(100)-oriented Cu<sub>4</sub>Ni<sub>4</sub>Rh surface [No. 139], slab thickness = 7.6 Å
functional: DFT-PBEsol
electronic DOS in a window of about ±0.2 eV centered on the Fermi energy: 1.255 states/eV per atom
spin polarization around the Fermi energy: -42.38 %
largest on-site spin moment: 0.646 μB

GaZn<sub>3</sub>O<sub>4</sub> [No. 121], Co<sub>Ga</sub> center, 1-in-4 replacement
functional: DFT-PBEsol
substitution energy: 1.45 eV

Hg<sub>3</sub>CdSe<sub>4</sub> [No. 121]
functional: hybrid DFT (HSE06)
calculated electronic gap between occupied and empty levels: 0.174 eV

Sn<sub>3</sub>SiGe<sub>2</sub>N<sub>8</sub> [No. 8]
functional: hybrid DFT (HSE06)
remark: doubtful: two programs disagree under PBEsol
enthalpy of formation: 0.07 eV/atom

Ti5Ru6Zn [C2/m], Hf substituting for Ti (site 2 of 3), 1 in 10
functional: DFT-PBEsol
lattice parameter along the a axis: 7.494 Å
unit cell dimension b: 12.86 Å
lattice constant c: 4.305 Å
average bond length at the dopant site (14 nearest neighbors): 2.847 Å
lattice volume change on a per-atom basis: 1.508 %

CoMoNb<sub>2</sub> [No. 225], Ti<sub>Nb</sub> center, 1-in-16 replacement
functional: DFT-PBEsol
electronic DOS in a window of about ±0.4 eV centered on the Fermi energy: 0.821 states/eV per atom
spin polarization around the Fermi energy: 19.32 %
net spin magnetization integrated over the cell: 7.336 μB
largest on-site spin moment: 0.973 μB

ZnCd<sub>5</sub>Te<sub>6</sub> [No. 146], Sb<sub>Te</sub> center (site 3 of 4), 1-in-12 replacement
functional: MACE-MPA-0+D3(BJ) (machine-learned potential)
substitution energy: 1.20 eV

ZrTe (zirconium monotelluride), Br<sub>Te</sub> center in a sheet, 1-in-18 replacement
functional: DFT (LDA)
remark: doubtful: it includes the strain energy of another functional's geometry
substitution energy: 0.14 eV